Computed values

Formula; Symmetry; Functional; Remark; Result
Sc3CoAl3Ge2; P-62m; GGA-PBEsol; -; "density of states within about 0.2 eV of the Fermi energy 0.335 states/eV per atom; Voigt–Reuss–Hill shear modulus 85.42 GPa; Young's modulus (Voigt–Reuss–Hill average) 203.4 GPa; c11 206.8 GPa; c12 52.40 GPa; c13 66.47 GPa"
CoMnNi4; Pm; RPA@PBEsol; doubtful: it includes the strain energy of another functional's geometry; ΔHf 0.01 eV per atom